Within HSE06 hybrid DFT, ScAg₂BO₄ (I4̄) (under +1.2% shear between [100] and [001]) is found to have a calculated minimum direct energy gap of 2.940 eV. Within DFT (PBEsol), Mg₂Ge₂P₃Sb (C2) (remark: doubtful) is found to have a total (electronic + ionic) dielectric constant of 14.1. Tl₂CaBr₄ (C2/m) was studied in DFT (PBEsol), where its bulk modulus B equals 13 GPa. Ga₂Au (C2/c) (in the unit cell of AuSn₂) was studied in HSE06 hybrid DFT, where its calculated band gap equals 0.00 eV. As measured, unstrained Ga2Au (CaF2 type, Fm-3m) has a band gap of 0 eV (a metal, no gap).